{"formula": "CuSe2Y(11-20)", "sg": "P3m1", "case": "8.1 Å thick film", "xc": "DFT-r2SCAN", "electron affinity [eV]": 3.01}
{"formula": "Sc6Se5Si(010)", "sg": "C2/m", "case": "11.5 Å thick film", "xc": "DFT-HSE06", "theoretical band gap [eV]": 0.00}